Calculated properties

sX-LDA gives a freestanding sheet of Mo4Te5Se2S a calculated band-gap energy of 1.42 eV. r²SCAN predicts that Mn substituting for Ti in thallium indium titanium chloride (Tl2InTiCl6) [R-3] (1/4 substitution) has an a of 7.884 angstrom, a lattice parameter c of 16.47 angstrom, a mean distance between the dopant and its 6 nearest neighbours of 2.522 angstrom and a relative change in mean atomic volume of 0.473 %. GGA-PBEsol predicts that CsPbCl2Br [P4/mbm] has a minimum optical phonon frequency ω_min at the Γ point (imaginary modes negative) of 17.90 cm⁻¹. r²SCAN predicts that a neutral Sc-site vacancy in scandium indium gallium nitride (ScInGaN3) [C2/m] (24 atoms per supercell) has an average displacement of first-nearest-neighbor atoms away from the defect site of 0.106 angstrom and a max. displacement of host atoms of 0.146 angstrom. HSE gives Ru substituting for Mn in rubidium sodium manganese oxide (Rb2NaMnO4) [P21/m] (1/4 substitution) a calculated maximum gap around the Fermi energy of 2.118 eV, a calculated electronic gap between occupied and empty levels of 2.118 eV, a net μ_spin per cell of 7 Bohr magnetons and a maximum local spin moment of 1.637 Bohr magnetons. HISS predicts that HfSeTe [F-43m] has a calculated minimum direct band gap of 0.555 eV. r²SCAN predicts that the intermetallic Ta4Mo3 (11-20) surface [R3m] (thickness t = 6.8 Å) has a calculated band-gap energy of 0.00 eV. PET-OMAD-S (machine-learned potential) predicts that scandium carbide (Sc3C) [Immm] has a K0 of 69 GPa. r²SCAN+SOC predicts that Pb substituting for Al (10-fold site) in Hf2TiRh2NiAl3 [Amm2] (1/9 substitution) has an electronic DOS in a window of about ±0.4 eV centered on the Fermi energy of 0.410 states/eV per atom. r²SCAN+D3(BJ) gives a freestanding sheet of hafnium zirconium tin sulfide (Hf2Zr2SnS10) [C2/m] (1 monolayer) a formation enthalpy of -1.53 eV atom⁻¹. r²SCAN predicts that a (11-20) slab of lanthanum iron oxide (LaFeO3) [R-3c] (thickness t = 8.2 Å) (remark: doubtful: it includes the strain energy of another functional's geometry) has a surface formation energy of 0.89 J/m^2. N12 gives a neutral O vacancy (site 8 of 8) in Mg2CdZn5O8 [R3m] (48-atom cell, from the pure elements) (remark: doubtful: it includes the strain energy of another functional's geometry) an energy of formation of 1.86 eV.